1. Ti$_3$PtAu$_2$ (P4/mmm): HSE06 density of states within about 0.2 eV of the Fermi level 0.637 states/eV per atom, spin polarisation near the Fermi level 15.37 %, largest spin moment on one atom 1.254 μB
2. RuRhNiAg (Cmm2): optPBE-vdW calculated band gap 0.00 eV
3. AgIn$_4$I$_5$ (R-3m): HSE06 calculated band gap 1.65 eV
4. Ni$_6$Pd$_2$Sn$_3$Sb (Pmm2), under uniaxial strain of +1% in the [001] direction, other dimensions fixed: LDA density of states within about 0.4 eV of the Fermi level 0.663 states/eV per atom
5. ordered Y$_2$AuIn$_{0.5}$Ga$_{0.5}$ (R-3m): LDA (remark: doubtful: it includes the strain energy of another functional's geometry) energy of formation -0.71 eV per atom
6. Rh$_7$Si (Fm-3m): PET-OMat-S (machine-learned potential) lowest optical phonon at the zone centre (negative if imaginary) 28.60 cm⁻¹
7. Cu$_2$ZnSiSSe$_3$ (P1): PET-OMAD-S (machine-learned potential) energy relative to the Cm order with 67% unlike pairs -3.679 meV/atom
8. Ir3Pd (Pmmn), on the lattice of Co3Pd: PET-OMat-S (machine-learned potential) bulk modulus 744 GPa
9. Sc$_5$Co$_4$Ga (P4/mmm), uniaxial strain ε = +2.4% along [100]: LDA density of states within about 0.2 eV of the Fermi level 0.568 states/eV per atom, largest spin moment on one atom 0.001 μB
10. BaFeSbO6 (P312), spins alternating (10-10) planes: PBEsol largest spin moment on one atom 2.243 μB, energy relative to the ferromagnetic start -15.60 meV per Fe atom
11. KLu$_2$NbO$_6$ (P2$_1$/c): HSE06 calculated band gap 4.92 eV
12. Rb2MnBr4 (I4/mmm): r2SCAN+rVV10 (remark: not the ground state) net moment 0.71 μB per atom
13. Zr$_2$SiC (P6$_3$/mmc), +0.5% (0001) biaxial strain: r2SCAN-L density of states within about 0.2 eV of the Fermi level 0.397 states/eV per atom
14. CoNi$_2$V$_2$O$_8$ (Cmce): PBE+U energy of formation -1.89 eV per atom
15. ordered Sc$_{0.5}$Ga$_{0.5}$Y$_3$N$_4$ (P3m1), in the ScIn$_6$GaN$_8$ lattice: SOGGA11-X calculated smallest direct gap 5.109 eV, median energy of the optical transitions 9.432 eV
16. TiSe (Pnma), (001)-plane biaxial strain: -3.6%, cell clamped out of plane: LAK reflectance at 589 nm 46.44 %, refractive index at 589 nm 2.913, extinction coefficient at 589 nm 2.538, refractive index at 193 nm 2.430, extinction coefficient at 193 nm 1.921
17. RbNa$_2$P (Pmmn): PBEsol volume 29.3 Å³ per atom
18. Hg$_2$Cd$_4$S$_3$Se$_3$ (P3m1), pressure: 2 GPa: HSE06 change in volume -3.335 %
19. Ga4N2PAs (P3m1), P3m1 order with 30% unlike pairs: PET-OMat-S (machine-learned potential) energy relative to the P3m1 order with 40% unlike pairs -9.258 meV/atom
20. Rb3AlF6 (I4/m): RPA@r2SCAN energy of formation -3.40 eV per atom
21. CoPb$_8$ (P-62m): PET-OMat-S (machine-learned potential) shear modulus (Hill average) 4.05 GPa, Young's modulus (Hill average) 11.72 GPa, elastic constant C11 39.82 GPa, elastic constant C12 38.34 GPa, elastic constant C13 34.75 GPa, elastic constant C33 43.07 GPa
22. In$_3$BN$_4$ (Imm2): PBEsol volume 13.3 Å³ per atom
23. CaIrO3-type Al2O3 (Cmcm), at 6 GPa: LMBJ mean electron mass 0.41 electron masses
24. α′-Ga$_2$S$_3$ (Cc), +1.2% (001) biaxial strain: HSE06 longest distance from Ga to its first shell of neighbours 2.343 Å, strain normal to the (001) plane -0.088 %